Computed values

formula	symmetry	method	result
Sr<sub>3</sub>PbSe<sub>4</sub>	Pm-3m	r2SCAN+rVV10	hole mass in the heaviest direction 0.20 mₑ; holes' distance to the next band at their edge 1.10 eV; electrons' least distance to the next band, among the states near their edge 0.00 eV; holes' least distance to the next band, among the states near their edge 0.98 eV; distance from the electrons' edge to the other spin's 0.00 eV; distance from the holes' edge to the other spin's 0.00 eV
PbO	Pnma	derived from perturbation theory for the dielectric response (r2SCAN)	birefringence within the layers 0.068
CsNbN<sub>2</sub>	I-42d	r²SCAN	electronic permittivity by r2SCAN 6.52
BaGa<sub>3</sub>Sn	I4mm	r2SCAN with spin-orbit coupling	mean spin splitting at the Fermi level in r2SCAN 19 meV
Ruddlesden–Popper K<sub>2</sub>SrTa<sub>2</sub>O<sub>7</sub>	-	r²SCAN	density 6.16 g/cm³; energy above competing phases -44 meV/atom; cohesive energy 6.28 eV/atom
SrIrSn<sub>2</sub>	Cmcm	r²SCAN	net moment 0.0 μB per atom
Ni2Po2Cl	P3m1	r²SCAN	energy of formation -0.3 eV per atom
ordered BaHf<sub>0.5</sub>Ti<sub>0.5</sub>O<sub>3</sub>	Fm-3m	PBEsol	energy of formation -3.3 eV per atom